First-principles data

## 3C-CSi (space group No. 216), Asᵢ center, q = +5, defect density 1×10²⁰ cm⁻³, without phonon-carrier scattering
HSE06 (partly with r2SCAN force constants) + T-matrix and Boltzmann transport results
remark: the same calculation in r2SCAN missed its lab check on dopants that give free carriers; the defect's scattering is probably a little low; may not be converged in the phonon mesh
phonon thermal conductivity at 200 K: 280 W m⁻¹ K⁻¹
phonon thermal conductivity at 400 K: 154 W m⁻¹ K⁻¹
phonon thermal conductivity at 600 K: 112 W m⁻¹ K⁻¹